First-principles data

## α-gallium fluoride
r²SCAN, of the electrons alone, at long wavelengths results
Δn: 0.011
refractive index (RI): 1.504
experiment: refractive index 1.457 (at 589 nm, only one index listed)